PBEsol predicts that Sn substituting for Ge in Si2CGe (P3m1) (1 in 9) has a density of states within about 0.4 eV of the Fermi level of 0.277 states/eV per atom. r2SCAN gives a neutral Hf vacancy (site 3 of 3) in HfTi (Cm) (36-atom cell, Hf-rich) (remark: doubtful: it includes the strain energy of another functional's geometry) a defect formation energy of 2.2 eV. r2SCAN gives monoclinic NiPdGeSi (010) (#11) (6.9-Å-thick slab) (remark: doubtful: it includes the strain energy of another functional's geometry) a surface energy of 1.5 J/m2. PBE gives CsCl-type AgLi (#221) a density of states within about 0.2 eV of the Fermi level of 0.295 states/eV per atom and a mean Fermi velocity of 10.09 10⁵ m/s. PBEsol predicts that S at the P position in hexagonal tungsten phosphide (WP) (#187) (S doping level: 12.5%) has a lattice constant a of 3.214 Å, a lattice constant c of 3.192 Å, a mean distance from the doped site to its 6 nearest neighbours of 2.448 Å and a change in volume per atom of -0.104 %. PBEsol gives the (001) surface of monoclinic yttrium niobate (YNbO4) (#13) (13.1-Å-thick slab) an electron affinity of 3.9 eV. r2SCAN predicts that hexagonal ordered Ba0.5Sr0.5MnO3 (#187) (remark: not the ground state; doubtful: it includes the strain energy of another functional's geometry) has an energy of mixing from BaMnO3 and SrMnO3 in the P63/mmc structure of 12.99 meV/atom. r2SCAN gives monoclinic Al5Cu3Rh2 (#8) a density of states within about 0.2 eV of the Fermi level of 0.324 states/eV per atom. PBE gives tetragonal ordered Ti0.5Zr0.5SiO4 (#82) a volume of 10 Å³/atom. r2SCAN gives the (110) surface of rock-salt ScS (Fm-3m) (14.6 Å film) a work function of 3.0 eV. PBEsol gives a neutral Ta vacancy in ferroelectric lithium tantalate (supercell size: 40 atoms) a net spin moment of the cell of 4.998 μB and a largest spin moment on one atom of 0.822 μB. MACE-MPA-0 (machine-learned potential) gives monoclinic SiGe2N4 (010) (#11) (4.5-Å-thick slab) a surface energy of 2.0 J/m2. PBE predicts that monoclinic PdPtCo2Si4 (#6) has a density of states within about 0.4 eV of the Fermi level of 0.274 states/eV per atom. LDA+SOC gives rutile-type tungsten dioxide (001) (6.8-Å-thick slab) (remark: doubtful: it includes the strain energy of another functional's geometry) a surface energy of 2.1 J/m2. HSE06 gives Hf substituting for Ti in TiO2 (I4/m) (1 in 12) a calculated widest gap near the Fermi level of 3.164 eV and a calculated gap between filled and empty levels of 3.164 eV. Experiment gives undoped TiO2 (anatase, I41/amd) a band gap of 3.2 eV (bulk value). HSEsol predicts that YIn2N3 (Immm) has a calculated band gap of 1.2 eV.